Computed values

MoFe2Pt3 intermetallic (#123); OFR2 (remark: doubtful: it includes the strain energy of another functional's geometry); ΔEf: -0.25 eV per atom
Ni2CuTe4S2 (#8); r2SCAN+D3(BJ); ΔEf: -0.18 eV per atom
lead titanium oxide PbTi3O7 (#11); MACE-MPA-0+D3(BJ) (machine-learned potential); ΔEf: -2.91 eV per atom
RbCaF3 (rubidium calcium fluoride) (#127); HSE06 hybrid DFT; ΔEf: -3.57 eV per atom
IrRuRh4Ni2Al8 (#44); SOGGA (remark: doubtful: it includes the strain energy of another functional's geometry); ΔEf: -0.90 eV per atom
rubidium sodium bismuth arsenide Rb4Na2BiAs (#12); DFT-LDA (remark: doubtful: it includes the strain energy of another functional's geometry); ΔEf: -0.40 eV per atom
strontium lead tantalum oxide SrPbTa2O7 (#5); WC (remark: doubtful: it includes the strain energy of another functional's geometry); ΔEf: -2.69 eV per atom
Sr3Co2O4Cl2 (#139); r2SCAN+rVV10 (remark: doubtful: it includes the strain energy of another functional's geometry); ΔEf: -2.33 eV per atom